Calculated properties

At the HSE06 level, Co_Al in corundum (Al₂O₃) (charge -1, spin 3/2, about C3 symmetry, nucleus: Al with 6 O at 1.89 to 1.93 Å, 2.7 Å from the atom with the most spin) (remark: the isotropic part lacks core polarization) shows a smallest-magnitude principal value of the ²⁷Al hyperfine tensor of -1.11 MHz, a principal ²⁷Al hyperfine coupling of second-largest magnitude of -1.11 MHz and a principal ²⁷Al hyperfine coupling of largest magnitude of 1.71 MHz.